Calculated properties

* the reaction Ru(PF3)5* → Ru(PF3)4* + PF3* on Ru(0001) precovered with 3.8 N per nm², 1.59 nm² cell: optB88-vdW//rev-vdW-DF2 (remark: the same calculation in rev-vdW-DF2 missed its lab check on clean surfaces' barriers; the barrier may be too high, as the path starts above the reactants' lowest state; further bonds break past the saddle) forward activation barrier from the adsorbed reactant 1.07 eV, apparent activation energy relative to the gas-phase reactant 0.18 eV
* isolated neutral Cu–Zr diatomic system, lowest potential curve found, separated-atom asymptote set to zero: scalar-relativistic r2SCAN (remark: not checked against measurements; r2SCAN's free Zr atom has a configuration that isn't the lowest in CCSD(T)) E_int at R = 0.9 Å 185.7 eV, E_int at R = 1 Å 114.0 eV, E_int at R = 1.1 Å 70.90 eV, E_int at R = 1.2 Å 44.07 eV, E_int at R = 1.3 Å 27.22 eV, E_int at R = 1.4 Å 16.64 eV
* bare NiAl (110) substrate, F atom (bonded to Al of the surface) of reacted SF4 (split into S (on Al and Ni), 2 × F (on Al and Ni) and 2 × F (on Al)), at a coverage of 1.08/nm²: PBEsol ΔSCF on r2SCAN+rVV10 geometries (remark: its lab check passed, but had no case like this; other products may be lower) F 1s core-level binding energy relative to EF (calibrated against one experimental peak) 684.14 eV
* amorphous multicomponent oxide with In, Ga and Zn cations in a mole ratio of 1:3:6, Zn atom (neighbours O at 1.91, 1.94 and 1.95 Å; nearest metal Ga at 3.03 Å; 2.52 Å from the defect) at an O vacancy holding one H (charge 0; as H on metal; the missing O was bonded to 1 In and 2 Zn; nearest metals Zn at 1.8 Å, In at 2.2 Å, Zn at 2.5 Å, Zn at 2.8 Å and Zn at 3.0 Å): HSE06 on r2SCAN geometries (remark: not checked against measurements; a learned potential made the glass; it may ionize in a larger cell; the isotropic part lacks core polarization; this form is never the stable one in HSE06) Fermi contact term a_iso for ⁶⁷Zn 131 MHz, ⁶⁷Zn hyperfine principal value (smallest in magnitude) 124 MHz, ⁶⁷Zn HFC tensor principal value of intermediate magnitude 126 MHz, zinc-67 principal hyperfine parameter A of largest magnitude 143 MHz